First-principles data

Fe4CoNi2 (Fmm2), +3% equibiaxial strain in (001), other strain components zero / DFT (PBEsol) / mean distance to the nearest neighbour 2.430 Å / shortest distance from Co to its first shell of neighbours 2.441 Å / longest distance from Co to its first shell of neighbours 2.492 Å
Ti2SiGeO8 (I-4m2), lattice fixed to that of Zr2SiGeO8 / HSE06 hybrid DFT / mean distance to the nearest neighbour 1.783 Å / mean distance from the Ti site to its 8 nearest neighbours 2.181 Å
WFeRu6 (P4/mmm), under +1.12% shear between [001] and [110] / DFT (PBEsol) (remark: not the ground state) / mean distance to the nearest neighbour 2.610 Å / shortest distance from Ru to its first shell of neighbours 2.577 Å / longest distance from Ru to its first shell of neighbours 2.756 Å
Pb3SiSe (Imma), lattice fixed to that of Ba3SiSe / r2SCAN meta-GGA / mean distance to the nearest neighbour 2.985 Å / mean distance from the Pb site to its first shell of neighbours 3.221 Å
PbTiSe3 (Amm2), lattice fixed to that of PbHfSe3 / r2SCAN meta-GGA / mean distance to the nearest neighbour 2.514 Å / mean distance from the Ti site to its 6 nearest neighbours 2.659 Å
Ta3Cr2Mo4 (P-3m1), +2.25% uniaxial strain along [1-100], other dimensions held / r2SCAN meta-GGA / mean distance to the nearest neighbour 2.666 Å / shortest distance from Ta to its first shell of neighbours 2.689 Å / longest distance from Ta to its first shell of neighbours 2.791 Å
Ru2CuAl6 (C2/m), +2.4% uniaxial strain along [100], other dimensions held / r2SCAN meta-GGA / mean distance to the nearest neighbour 2.585 Å / shortest distance from Al to its first shell of neighbours 2.574 Å / longest distance from Al to its first shell of neighbours 3.178 Å
LaCdPS (R-3m), under +3.6% shear between [0001] and [1-100] / r2SCAN meta-GGA / mean distance to the nearest neighbour 2.730 Å / shortest distance from P to its first shell of neighbours 2.699 Å / longest distance from P to its first shell of neighbours 2.747 Å
Sn4Se3Te, sheet, +1.5% biaxial strain in its plane / HSE06 hybrid DFT / mean distance to the nearest neighbour 2.731 Å / height between the outermost atoms 2.935 Å / shortest distance from Te to its first shell of neighbours 2.901 Å / longest distance from Te to its first shell of neighbours 3.491 Å
strontium hexafluoroplumbate (R-3), lattice fixed to that of BaPbF6 / r2SCAN meta-GGA / mean distance to the nearest neighbour 2.176 Å / mean distance from the Sr site to its 12 nearest neighbours 2.821 Å
ZnHg4Se2Te3 (I-4m2), lattice fixed to that of CdHg4Se2Te3 / DFT (PBEsol) / mean distance to the nearest neighbour 2.720 Å / mean distance from the Zn site to its 4 nearest neighbours 2.687 Å
Sn3Si6C (Imm2), +1% equibiaxial strain in (001), other strain components zero / r2SCAN meta-GGA / mean distance to the nearest neighbour 2.361 Å / shortest distance from Sn to its first shell of neighbours 2.320 Å / longest distance from Sn to its first shell of neighbours 2.578 Å